Calculated properties

formula; symmetry; functional; magnetization M [μB/atom]
SrCuScSe3; #63; r²SCAN; 0.00
AuSb3; #166; PBEsol; 0.00
SrNF; C2/m; r²SCAN+rVV10; 0.00
CsSn(CO3)F; #8; r²SCAN; 0.00
Cd5Te4Cl2; #137; r²SCAN+rVV10; 0.00
BaMgAs2O7; #2; r²SCAN+rVV10; 0.00
KBeCl3; #160; HSE06; 0.00
Pd2AgH2; P-3m1; r²SCAN; 0.00